Simulation summary

the reaction Si2Cl6* → 2 SiCl3* on Sc/Si-terminated ScSi(010) (axes c < a < b) | RPBE//rev-vdW-DF2 (remark: not checked against measurements) | ΔEr (each adsorbed species calculated separately) -0.93 eV